{"compound": "beta-SiC", "system": "rhodium substituting for silicon, 3C polytype, charge 0, spin 1/2, about C3v symmetry, nucleus: C with 4 Si at 1.89 Å, 5.68 Å from the atom with the most spin", "method": "DD-PBE0 on HSE06 geometries", "isotropic ¹³C hyperfine coupling constant [MHz]": 7.19, "axial component b of the carbon-13 hyperfine tensor (A∥ = a + 2b) [MHz]": 0.08, "Voronoi atomic spin population ρ [electrons]": 0.001}
{"compound": "C", "space_group": "Fd-3m, No. 227", "system": "substitutional niobium, charge -1, spin 1, about Td symmetry, nucleus: C with 4 C at 1.54 to 1.56 Å, 2.96 Å from the atom with the most spin, mean of 12 alike", "method": "PBEsol on HSE06 geometries", "isotropic ¹³C hyperfine coupling constant [MHz]": 2.06, "axial component b of the carbon-13 hyperfine tensor (A∥ = a + 2b) [MHz]": 0.54, "Voronoi atomic spin population ρ [electrons]": 0.009}